{"formula": "Mn6AlSi (manganese aluminum silicide)", "sg": "P4/mmm", "xc": "r2SCAN", "unscreened free-carrier plasma energy ħω_p [eV]": 3.49, "lowest plasmon energy ħω_pl [eV]": 17.99, "total solar absorptance of an opaque surface [%]": 44, "visible transmittance T_vis at a film thickness of 10 nm [%]": 23, "⟨ε2^inter⟩ (800–2500 nm)": 34}
{"formula": "RhZn4Ga", "sg": "C2/c", "xc": "r2SCAN", "CIELAB lightness": 81, "CIELAB a*": 0.00, "b*": 4, "colour coordinate C* (CIELAB)": 4}